ZrO2:Ga,V (6.25 and 6.25 cat%, respectively) in the monoclinic P21/c phase (no applied stress, one SQS realization with cell contents Zr28Ga2V2O64) was studied in LDA (remark: not checked against measurements), where its shortest edge of the pseudocubic cell equals 5.053 Å, its middle edge of the pseudocubic cell equals 5.123 Å and its longest edge of the pseudocubic cell equals 5.259 Å.